Calculated properties

- PdSnBiSb (Pm): MACE-MPA-0 (machine-learned potential) (remark: doubtful: it relaxed to a cell whose proportions differ from the given one's by over 8%) bulk modulus 48 GPa
- CsDyO2 (R-3m), on the lattice of RbDyO2: r2SCAN meta-GGA magnetization M 1.2 Bohr magnetons per atom
- Ba2GaSe (Cmcm): DFT-LDA density of states N(E) averaged over approximately E_F ± 0.2 eV 0.649 states/eV per atom
- rhombohedral Zr2CoNiSi2 (#166): HSE06 hybrid DFT density of states N(E) averaged over approximately E_F ± 0.2 eV 0.533 states/eV per atom
- monoclinic MgBeHg4S6 (#8): HSE06 hybrid DFT cell parameter a 6.953 Å, b-axis lattice constant 12.03 Å, c-axis length 6.591 Å, ρ_calc 6.192 g/cm^3, mean nearest-neighbour distance 2.344 Å, angle between the a and c axes of the conventional cell 90.11 deg
- L12 AgCu3 (Pm-3m): r2SCAN+SOC formation enthalpy 0.1 eV/atom
- tetragonal Ca4PSe2Cl (#139): HSE06 hybrid DFT formation enthalpy -2.0 eV/atom
- trigonal Hf3Zr2TaN6 (#156): PET-OMAD-S (machine-learned potential) formation enthalpy -1.8 eV/atom